* monolayer of SnS-type Pb$_{2}$SSe whose upper sublayer holds Pb and S and whose lower sublayer holds Pb and Se, uniform switching path, fixed lattice constants: r2SCAN meta-GGA (remark: not checked against measurements) polarization switching barrier 4.00 meV per 4-atom cell
* monolayer of SnS-type Si$_{2}$STe whose upper sublayer holds Si and S and whose lower sublayer holds Si and Te, uniform switching path, fixed lattice constants: r2SCAN meta-GGA (remark: not checked against measurements; the gap closes away from the polar form, so it's sensitive to the k-mesh) polarization switching barrier 733.46 meV per 4-atom cell
* 2D SnGeSeTe sheet with the SnS prototype structure, Ge and Te on the upper face and Sn and Se on the lower face, uniform switching path, fixed lattice constants: HSE06 on r²SCAN+rVV10 geometries (remark: not checked against measurements; not at this method's own saddle) polarization switching barrier 83.20 meV per 4-atom cell